DFT results

We ran DFT-r2SCAN on a Si vacancy with added 3 H near the interface of HfO2/SiO2 on Si(001) (3.0 Å inside the Si from interface 1, where its top (001) surface meets SiO2) (remark: one site in one model; this method missed its lab check) and found that its Si-H bond length (charge state 0) is 1.485 Å, its harmonic Si-H stretch wavenumber (charge state 0) is 2194 cm-1, its anharmonic Si-H stretch wavenumber (charge state 0) is 2117 cm-1, its harmonic Si-D stretch wavenumber (charge state 0) is 1579 cm-1 and its anharmonic Si-D stretch wavenumber (charge state 0) is 1539 cm-1.